[r²SCAN] ε-Cu3Sn in Pmmn: density of states within about 0.2 eV of the Fermi level = 0.254 states/eV per atom
[PBEsol] θ-TaN: density of states within about 0.2 eV of the Fermi level = 0.036 states/eV per atom